{"compound": "exit-channel complex of the gas-phase SnHCl3 + AlH3 → SnH2Cl2 + AlH2Cl ligand exchange", "system": "singlet", "method": "ωB97X-D3(BJ)", "entropy at 298 K and 1 bar relative to the separated reactants [J/(mol K)]": -134.8, "Cl-Al distance (additional bond between the two reactants) [Å]": 2.38, "Cl-Al Mayer bond order (additional bond between the two reactants)": 0.51, "total Hirshfeld charge on the first reactant's atoms [e]": 0.02}